[ωB97M-V/SMD//B3LYP-D4] the first transition state in the aqueous cleavage of the Ti-O bond of Ti(OH)3-OSi(OH)3 (a cluster model of a silicate of Ti) by H2O2 (keeping its O-O bond), 3 further explicit waters, etchant at 1 mol/L, a path on which the metal first binds the new group; at this point: Ti-O forms: Ti(central)–O(leaving) Wiberg index = 0.92, Wiberg bond index of the forming Ti–O bond = 0.07
[ωB97M-V/SMD//B3LYP-D4] TS2 of the aqueous Ti(OH)₃-OTi(OH)₃ + F⁻ reaction (Ti–O cleavage, cluster model of TiO₂), 2 further explicit waters, etchant at 1 mol/L, a path on which the metal first binds the new group; at this point: Ti-O breaks: Ti(central)–O(leaving) Wiberg index = 0.08, IAO charge on the central Ti atom = 1.54 e, intrinsic atomic orbital (IAO) charge of the departing oxygen = -0.77 e
[ωB97M-V/SMD//B3LYP-D4] second transition state in the aqueous cleavage of the Ti-O bond of Ti(OH)3-OTi(OH)3 (a cluster model of TiO2) by two HF, 3 further explicit waters, etchant at 1 mol/L, its parts already together, a path on which the metal first binds the new group; at this point: Ti-F forms: Ti(central)–O(leaving) Wiberg index = 0.72, IAO charge on the central Ti atom = 1.54 e, intrinsic atomic orbital (IAO) charge of the departing oxygen = -0.70 e, Wiberg bond index of the forming Ti–F bond = 0.08